Calculated properties

With ωB97M-V/SMD//B3LYP-D4 with no outer waters, we obtain for aqueous [Mg(NO3)(OH)(H2O)4] (octahedral, singlet, ligand bound by 1 O; ligand, in any protonation state: nitrate) an intrinsic atomic orbital charge on Mg of 1.65 e, an intrinsic atomic orbital charge on the NO3 ligand of -0.89 e, a mean intrinsic atomic orbital charge per water ligand of 0.04 e, an intrinsic atomic orbital charge on the hydroxide ligand of -0.90 e and an intrinsic atomic orbital charge on the most positive H of 0.430 e. Calculations on a Zn atom (bonded to 5 O at 1.91 to 2.39 Å) in amorphous GaZnO_x (Ga/Zn = 5/1) (quenched sample no. 7, free of defects) with DFT (r2SCAN) (remark: such values missed their lab check; a learned potential made the glass; the sign means little, as η is near 1) yield a quadrupole coupling C_Q of ⁶⁷Zn of -25.3 MHz and a field-gradient asymmetry η of 0.93. Calculations on the reaction O-TiCl3* + H2O → O-TiCl2(OH)* + HCl (co-reactant's ligand exchange; following O-H* + TiCl4 → O-TiCl3* + HCl; the grafted Ti is bonded to one O and one OH of the surface) on amorphous InGaZnO₄ with an areal OH density of 6.9 groups/nm² (surface supercell of 1.16 nm²) with ωB97M-V//r2SCAN+rVV10 (remark: r2SCAN+rVV10 missed its lab check on barriers; one patch of a glass that a learned potential made) yield an activation barrier (largest rise from a minimum to a saddle) of 0.69 eV, a transition-state energy (relative to the separated reactants) of -0.12 eV and a reverse barrier (largest rise from a minimum to a saddle) of 0.26 eV. Calculations on P21/c HfO₂ with 6.25% of the cations replaced by Sr and 6.25% by W (cell and ions relaxed to zero stress, single Hf₂₈Sr₂W₂O₆₄ SQS cell) with DFT (r2SCAN) (remark: not checked against measurements) yield an energy relative to the polar Pca21 phase of -40.1 meV per formula unit. Calculations on a recoiling In atom in ordered In₀.₅Ga₀.₅As (CuAu-type ordered zincblende, As_4 first-neighbour shell, 144 atoms, T = 0 K, direction about 3° from [001] and 50° to the closest bond, passing 2.0 Å from the As atom 1.7 Å ahead) with r2SCAN molecular dynamics (remark: not checked against measurements) yield an energy stored in the relaxed damage (after a recoil of 18.8 eV) of 5.24 eV and an energy stored in the relaxed damage (after a recoil of 20.6 eV) of 5.24 eV. Calculations on the gas-phase dissociative ionization e⁻ + Re(NMe2) → Re + NMe2⁺ (rearranged) + 2 e⁻ with B2GP-PLYP-D3(BJ)//ωB97X-D3(BJ) (remark: not checked against measurements) yield a thermochemical threshold energy at 0 K of 8.06 eV. Calculations on a Zn atom (bonded to 4 O; 3.45 Å from the defect) at an O vacancy with one H 2.9 Å away (charge -1; as H on metal; the missing O was bonded to 1 In and 3 Zn; the metals nearest to the vacant site are Zn at 1.5 Å, Zn at 1.6 Å, Zn at 1.9 Å, In at 2.7 Å and In at 2.9 Å) in amorphous InZnO_x (In/Zn = 1/2) with DFT (r2SCAN) (remark: such values missed their lab check; a learned potential made the glass; metals trap two of the electrons, and in HSE06 such forms are almost never as stable as charge +1) yield a quadrupole coupling C_Q of ⁶⁷Zn of -11.1 MHz and a field-gradient asymmetry η of 0.44. Calculations on an H on metal at interstitial H (charge -1) in amorphous GaZnO_x (Ga/Zn = 1/1) with DFT (r2SCAN) (remark: such values missed their lab check, which had only other elements; a learned potential made the glass; some sites aren't minima in HSE06; some sites include a lasting rearrangement of the glass; most sites probably have a lower form) yield a size of the quadrupole coupling C_Q of ²H (mean over 34 sites) of 0.063 MHz, a size of the quadrupole coupling C_Q of ²H (lowest of 34 sites) of 0.034 MHz, a size of the quadrupole coupling C_Q of ²H (highest of 34 sites) of 0.093 MHz, a scatter (1σ) of the size of the quadrupole coupling C_Q of ²H (over 34 sites) of 0.017 MHz, a size of the quadrupole coupling C_Q of ²H (mean over the 3 sites where it's bonded to 1 Ga) of 0.074 MHz and a size of the quadrupole coupling C_Q of ²H (mean over the 9 sites where it's bonded to 1 Ga and 1 Zn) of 0.069 MHz. Calculations on the reaction O-Y(MeCp)2* + O3 → O-Y(MeCp)(MeCpO3)* (oxidant's insertion; following O-H* + Y(MeCp)3 → O-Y(MeCp)2* + MeCpH; the grafted Y is bonded to one O and one OH of the surface) on low-cristobalite SiO₂(101) with 4.9 single silanol groups per square nanometre (surface supercell of 1.63 nm²) with r2SCAN+rVV10 yield a zero-point correction to the transition-state energy (relative to the separated reactants) of 0.06 eV and a zero-point correction to the reaction energy (from the separated reactants to the product) of 0.13 eV. With r2SCAN+rVV10, we obtain for the reaction F* + H* → HF(g) (recombinative desorption) at facing atoms of two dimer rows (Ge-F and Ge-H) on otherwise hydrogen-terminated Si(001)-2×1 surface (simulation cell of area 2.36 nm²) a F-H distance at the transition state (a bond that the reaction forms) of 1.19 Å, a Ge-H distance at the transition state (a bond that the reaction breaks) of 1.90 Å, a Ge-F distance at the transition state (a bond that the reaction breaks) of 2.16 Å and a lower bound on the transition state's imaginary frequency of 919 cm-1. Calculations on one Cl atom adsorbed on the Ta-terminated side of a clean θ-TaN(0001) slab with rev-vdW-DF2 yield a distance to the nearest Ta atom (at its lowest site) of 2.53 Å, a height above the clean surface's outermost atom (at its lowest site) of 1.83 Å, a Bader charge (at its lowest site) of -0.66 e and a magnitude of its Hirshfeld spin moment (at its lowest site) of 0.00 μB. Calculations on an O atom (bonded to 4 Hf at 2.03 to 2.69 Å; 4.5 Å from the defect's centre; 5.3 Å into the amorphous HfO2 from the interface) at interstitial H (charge -1; 2.9 Å into the amorphous HfO2 from the interface) in a stack of amorphous HfO2 on amorphous SiO2 with PBEsol ΔSCF on HSE06 geometries (remark: atoms' shifts narrowly missed their lab check; one small model of the interface; includes a wider rearrangement of the stack) yield a core-level O 1s binding-energy shift (relative to the mean line inside the amorphous HfO2 without the defect) of -0.68 eV, an initial-state part of the O 1s shift (relative to the mean line inside the amorphous HfO2 without the defect) of -0.48 eV and a final-state (screening) part of the O 1s shift (relative to the mean line inside the amorphous HfO2 without the defect) of -0.20 eV.